DFT results

We ran r²SCAN+rVV10 on the etch step (*Si)Si(OH)3 + H2O(g) → *SiH + Si(OH)4(g) (H2O breaking the last Si-Si back bond; once the site has reacted with 2 H2O) on Si(111), with one H on each top Si atom (1.15 nm² cell) and found that its ZPE(TS) − ZPE(adsorbed reactant) is 0.01 eV, its vibrational zero-point correction to the saddle-point energy relative to the infinitely separated reactants is 0.12 eV and its ZPE correction to E_ads (before reaction) is 0.11 eV.
When the etch step (*O)3SiF + Cl2(g) → (*O)2SiClF + *OCl (Cl2 breaking the Si-O back bond) on amorphous SiO₂ with a surface OH concentration of 4.1 × 10¹⁴ cm⁻² (site: Si, initial bonds: F 1.58 Å, O 1.60 Å, O 1.61 Å, O 1.63 Å, bond broken: 1.63 Å, cell area: 1.45 nm²) is calculated with r²SCAN+rVV10 (remark: one patch of a glass that a learned potential made; one site of one small amorphous model; the reference surface relaxed to a lower form; the surface is metastable, as it has a lower form), the ZPE(TS) − ZPE(adsorbed reactant) is -0.03 eV, the vibrational zero-point correction to the saddle-point energy relative to the infinitely separated reactants is -0.01 eV, the ZPE correction to E_ads (before reaction) is 0.02 eV and the zero-point energy difference, product minus isolated reactants is 0.00 eV.